When a Zn atom (bonded to 4 O; 2.16 Å from the defect) at an O vacancy holding one H (charge +1; as H on metal; the missing O was bonded to 2 In and 2 Zn; nearest metals In at 2.0 Å, Zn at 2.2 Å, In at 2.2 Å, Zn at 2.3 Å and Ga at 3.4 Å) in amorphous InGaZnO4 of low density (5.24 g/cm³) is calculated with LAK on r²SCAN geometries (remark: such values missed their lab check; a learned potential made the glass), the ⁶⁷Zn quadrupolar coupling constant C_Q is 39.0 MHz. We ran LC-ωPBE-D3(BJ)/SMD//B3LYP-D4 with no outer waters and a literature proton hydration energy on [Y(HO2)(H2O)6]²⁺(aq) ⇌ [Y(HO2)(OH)(H2O)5]⁺(aq) + H⁺(aq) (ligand, in any protonation state: peroxide) (remark: the same calculation in ωB97M-V/SMD missed its lab check; the method's mean absolute error on like measurements is 4.1 log units) and found that its acid ionization constant (pK_a) at 25 °C is 11.3. When polar orthorhombic (Pca21) ZrO2 with Y on 6.25% of the cation sites and compensating vacancies on 1.56% of the O sites ((001) film at -1% biaxial strain, one quasi-random Zr30Y2O63 cell, uniform polarization reversal with oxygen crossing the cation planes, through Pbcm) is calculated with r²SCAN+rVV10, the saddle-point volume per cation site is 33.23 Å^3 and the calculated VBM–CBM gap (at the transition state) is 3.66 eV. When an O atom (bonded to 4 In at 2.12 to 2.26 Å) in a-In2O3 (quenched, defect-free, sample ID 4) is calculated with r2SCAN (remark: such values missed their lab check; a learned potential made the glass), the oxygen-17 quadrupolar coupling C_Q is 1.52 MHz and the η (EFG) is 0.75. When Si(OH)3-F in water (prior to attack on the bond marked by the dash) is calculated with B3LYP-D4/C-PCM, the Si–F_LG distance (LG: leaving group) is 1.612 angstrom. We ran rev-vdW-DF2 on adsorbed CH3O on the Co/Si-terminated (100) surface of CoSi (simulation cell of 1.17 nm² in the surface plane) (remark: the surface itself rearranges; at best metastable in rev-vdW-DF2) and found that its work function of the adsorbate-covered surface at 8.5 per nm² is 3.32 eV, its q_Bader per adsorbate (average, 8.5 nm⁻²) is -0.79 e, its work function of the adsorbate-covered surface at 10.2 per nm² is 3.10 eV, its q_Bader per adsorbate (average, 10.2 nm⁻²) is -0.79 e, its work function of the adsorbate-covered surface at 11.1 per nm² is 3.00 eV and its q_Bader per adsorbate (average, 11.1 nm⁻²) is -0.80 e. When the reaction CHOH* → HCO* + H* on Al/Sc-terminated Al3Sc(111) is calculated with r²SCAN+rVV10//rev-vdW-DF2 (remark: not checked against measurements), the reaction energy for separately adsorbed reactants and products is -0.61 eV. We ran B2GP-PLYP-D3(BJ)//ωB97X-D3(BJ) on the gas-phase dissociative electron attachment e⁻ + ZnEt(NHMe) → Zn(NHMe)⁻ + C2H5 (remark: not checked against measurements) and found that its thermodynamic threshold energy at 0 K is 1.71 eV. We ran transition-state theory on HSE06-D3(BJ)//r²SCAN+rVV10 on the etch step *Al + *OH + HF(g) + H2O(g) → *Al-F + H2O(g) + H2O(g) (HF turning OH into H2O, with H2O as the proton's relay) on a-Al2O3 with 7.2 OH/nm² (lateral cell area of 1.11 nm²) (remark: not checked against measurements; a lower path may exist; one patch of a glass that a learned potential made; the products lie above the transition state; the surface is metastable, as it has a lower form) and found that its log10 of the first-order rate constant in s⁻¹ for reaction of the adsorbed reactant at 25 °C is 3.7, its log10 of the first-order rate constant in s⁻¹ for reaction of the adsorbed reactant at 250 °C is 7.5 and its log10 of the first-order rate constant in s⁻¹ for reaction of the adsorbed reactant at 600 °C is 9.5. When amorphous W5Si3 (melt-quenched) is calculated with r²SCAN on PBEsol geometries (remark: a learned potential made the glass), the approximate W contribution to the projected density of states at the Fermi level is 95 % and the approximate Si contribution to the projected density of states at the Fermi level is 5 %. We ran r²SCAN ΔSCF on r²SCAN+rVV10 geometries on a surface Ru atom (bonded to 2 H and 9 Ru, and to N of the adsorbate; 0.1 Å above the adsorbate-free surface's top heavy atom; one of 2 alike) beside intact adsorbed NH2 on Ru(0001) surface with a monolayer of hydrogen adsorbed at fcc hollow sites (coverage = 0.99/nm2) (remark: at best metastable, as a reacted form is lower; a bond of the surface opens) and found that its E_B(Ru 3d5/2) (E_F = 0, calibrated to one experimental line) is 280.00 eV, its XPS chemical shift of Ru 3d5/2 from the substrate component is 0.00 eV, its Ru 3d5/2 BE shift from the substrate line (initial-state part only) is 0.00 eV and its final-state relaxation term in BE(Ru 3d5/2) − BE(substrate Ru 3d5/2) is 0.00 eV. When Sn single atom on free-standing 1L 1T-PtSe2 with one V_Pt (adsorbed from below) is calculated with r²SCAN+rVV10 (remark: this method missed its lab check; the atom pulls one of the sheet's from its place), the h above the central plane of the sheet is -1.78 angstrom. When the reaction Ru(PhEt)(Et-chd) → Ru(PhEt)* + Et-chd (Ru(PhEt)(Et-chd) = (1-ethyl-1,4-cyclohexadiene)(ethylbenzene)ruthenium) at a full inhibitor layer of butylphosphonic acid (bound by BuPO3H2 + OH* → PC4H10O3* + H2O; 0.7 per nm²) on methylated amorphous SiO2 with 2.8 Si-CH3/nm² and 1.4 OH/nm² (model of SiOCH) (1.45 nm² periodic slab, gas held at 10 Pa) is calculated with transition-state theory on r²SCAN+rVV10 (remark: not checked against measurements; no saddle was found; one patch of a glass that a learned potential made; the products lie above the transition state; the slab may have a lower form; with estimated vibrations), the log₁₀ of the net reaction rate per surface site (s⁻¹) at 150 °C, side reactions ignored is -39.1, the log₁₀ of the net reaction rate per surface site (s⁻¹) at 250 °C, side reactions ignored is -31.6 and the log₁₀ of the net reaction rate per surface site (s⁻¹) at 350 °C, side reactions ignored is -26.5. We ran r²SCAN + transition-state theory with r²SCAN vibrations on the Ni adatom on Ni/Si-terminated fluorite NiSi2(110) (ideal bulk termination) (remark: this method missed its lab check on pure metals' adatoms; which defect holds an off-stoichiometry is unsure; this ideal face wouldn't be stable in equilibrium) and found that its log10(δD_s / cm³ s⁻¹) at 100 °C along [-110], stoichiometric crystal is -45.5, its log10(δD_s / cm³ s⁻¹) at 300 °C along [-110], stoichiometric crystal is -32.5 and its log10(δD_s / cm³ s⁻¹) at 400 °C along [-110], stoichiometric crystal is -28.8. When gas-phase negative ion formation via e⁻ + WO2S → WO2⁻ + S is calculated with r²SCAN-D4//ωB97X-D3(BJ) (remark: not checked against measurements), the thermodynamic threshold energy at 0 K is 2.54 eV. We ran transition-state theory on optB88-vdW//r²SCAN+rVV10 on bis(tert-butylimido)bis(dimethylamido)molybdenum adsorbed on a full inhibitor layer of bis(dimethylamino)dimethylsilane (bound by SiMe2(NMe2)2 → SiC6H17N2* + ½ H2; 2.0 per nm²) on Mo (110), bare (1.54 nm² periodic slab, gas held at 10 Pa) (remark: not checked against measurements; with estimated vibrations) and found that its log10 θ_eq of the intact molecule at 250 °C, neglecting reactions is -6.9.